DFT results

[r2SCAN+U] monoclinic copper uranate (CuUO4) [P21/c]: calculated least direct gap = 1.79 eV, calculated band gap with spin-orbit coupling = 1.55 eV
[r²SCAN] Pb2HoAl3O8 [Pn-3m] (remark: 4f levels left out): energy above hull = 43 meV/atom, density = 6.25 g/cm³, formation energy with spin-orbit coupling = -2.785 eV/atom
[r²SCAN] orthorhombic Co6 Sm3 Sn5 [Immm]: electrons per atom (filled shells, Sn 5p) = 3.0, band centre from the Fermi level (filled shells, Sn 5p) = -3.01 eV
[r²SCAN] LaAlGeO5 [C2/c]: gap slope with pressure = 39.8 meV/GPa, calculated gap slope with log volume = -5.78 eV, calculated least direct gap slope with log volume = -5.37 eV, hydrostatic bulk modulus = 145 GPa